Calculated properties

When an isolated In atom on free-standing Stone-Wales-defected graphene (where it lands) is calculated with r2SCAN+rVV10 (remark: the atom heals the defect; the spin state depends on the k-mesh), the Hirshfeld atomic spin moment, In is 0.08 μB and the total spin moment of the cell is 0 μB.